Formula, Symmetry, Method, Theoretical energy band gap [eV]
RbAg₂F₅, Cmmm, r2SCAN, 0.6
FeOsAs₄, P2₁2₁2, r2SCAN, 0.3
Hf₂As₄O₁₃F₂, C2, an optimally tuned hybrid with spin-orbit coupling, 8.1
CuCdPS4, I-4, HSE06, 3.1
Cs₂PoF₆, P31c, HSE06, 6.1
Fr₂MgSnTe₄, C2/c, HSE06, 1.4
Ti4Nb2HgSn, Pmmm, r2SCAN, 0.0
Ba₂CuAlS₄, Fddd, HSE06, 3.2